DFT results

trigonal TaVCSe2 (P3m1), using the TaNbCSe2 cell parameters | r2SCAN+D3(BJ) | density of states within about 0.2 eV of the Fermi energy 0.270 states/eV per atom
orthorhombic MgRuGa (Cmcm) | HSEsol | density of states within about 0.2 eV of the Fermi energy 0.250 states/eV per atom
WC-type hafnium monosulfide | mBEEF | density of states within about 0.2 eV of the Fermi energy 0.063 states/eV per atom
tetragonal Ba2IrO4 (I4/mmm), biaxial ε∥ = +0.5%, (110) plane | SG4 | density of states within about 0.2 eV of the Fermi energy 0.526 states/eV per atom | E(ε) − E(0) 0.387 meV atom⁻¹ | mean in-plane stress (negative in compression) 1.016 GPa